ordered In0.75Ga0.25N in Pm, biaxially strained by +1.5% in the (001) plane, cell otherwise fixed by DFT-PBE → mean distance to the nearest neighbour 2.096 Å, shortest distance from N to its first shell of neighbours 1.995 Å, longest distance from N to its first shell of neighbours 2.243 Å
TaYBa2O6 in P4/mmm, +2% strain along [110], no Poisson relaxation by DFT-PBEsol → mean distance to the nearest neighbour 2.215 Å, shortest distance from Y to its first shell of neighbours 2.106 Å, longest distance from Y to its first shell of neighbours 2.311 Å
Mn2PBr in P3m1, using the Mn2PI cell parameters by rev-vdW-DF2 → mean distance to the nearest neighbour 2.366 Å, mean distance from the Br site to its 3 nearest neighbours 2.600 Å
ordered AlP0.5As0.5 in Cm, biaxially strained by +1.6% in the (001) plane, cell otherwise fixed by DFT-PBE → mean distance to the nearest neighbour 2.432 Å, shortest distance from P to its first shell of neighbours 2.410 Å, longest distance from P to its first shell of neighbours 2.433 Å
Nb5C6 in P63/mcm, strained +1.8% in shear between [11-20] and [0001] by DFT-r2SCAN → mean distance to the nearest neighbour 2.193 Å, shortest distance from Nb to its first shell of neighbours 2.185 Å, longest distance from Nb to its first shell of neighbours 2.242 Å
Be2Zn2STe3 in Cm, +3% biaxial strain in the (001) plane, other dimensions held by DFT-PBEsol → mean distance to the nearest neighbour 2.375 Å, shortest distance from Be to its first shell of neighbours 2.155 Å, longest distance from Be to its first shell of neighbours 2.156 Å
Pb2SnFe6Si3 in P3m1, using the Fe6SnGe2Si3 cell parameters by DFT-PBEsol → mean distance to the nearest neighbour 2.345 Å, mean distance from the Pb site to its 6 nearest neighbours 2.497 Å
YCl3, sheet, -0.75% biaxial strain in its plane by DFT-PBE → mean distance to the nearest neighbour 2.652 Å, height between the outermost atoms 3.005 Å, shortest distance from Cl to its first shell of neighbours 2.652 Å, longest distance from Cl to its first shell of neighbours 2.652 Å
ordered CdSe0.5S0.5 in P-4m2, +2% strain along [100], no Poisson relaxation by DFT-PBEsol → mean distance to the nearest neighbour 2.577 Å, shortest distance from Cd to its first shell of neighbours 2.553 Å, longest distance from Cd to its first shell of neighbours 2.643 Å
ordered Cs0.5Rb0.5Ga3 in Cm, strained +1.8% in shear between [010] and [100] by DFT-PBEsol → mean distance to the nearest neighbour 2.812 Å, shortest distance from Rb to its first shell of neighbours 3.566 Å, longest distance from Rb to its first shell of neighbours 4.164 Å
MnCoPd3Pt3 in Pmm2, +4.5% shear strain between [010] and [100] by DFT-PBE → mean distance to the nearest neighbour 2.692 Å, shortest distance from Pd to its first shell of neighbours 2.692 Å, longest distance from Pd to its first shell of neighbours 2.816 Å
ordered In0.5Al0.5Te in R-3m, +2.4% strain along [11-20], no Poisson relaxation by DFT-PBE → mean distance to the nearest neighbour 2.979 Å, shortest distance from Al to its first shell of neighbours 2.848 Å, longest distance from Al to its first shell of neighbours 2.893 Å
Sn2SSe, sheet, -1.2% uniaxial strain along a shortest lattice vector by DFT-PBE → mean distance to the nearest neighbour 2.649 Å, height between the outermost atoms 2.764 Å, shortest distance from S to its first shell of neighbours 2.590 Å, longest distance from S to its first shell of neighbours 2.590 Å, transverse strain in the plane 0.635 %
HfSiCSn in Pmm2, using the PbSiCSn cell parameters by rev-vdW-DF2 → mean distance to the nearest neighbour 2.256 Å, mean distance from the Hf site to its 6 nearest neighbours 3.161 Å
WTe2, nanosheet by DFT-r2SCAN → mean distance to the nearest neighbour 2.723 Å, height between the outermost atoms 3.582 Å, lattice constant a 3.554 Å, mean distance from the Te site to its 3 nearest neighbours 2.723 Å
CdTeMoO6, nanosheet, +3% in-plane uniaxial strain perpendicular to the shortest lattice vector, other dimensions fixed by DFT-r2SCAN → mean distance to the nearest neighbour 1.865 Å, height between the outermost atoms 7.750 Å, shortest distance from O to its first shell of neighbours 1.707 Å, longest distance from O to its first shell of neighbours 1.888 Å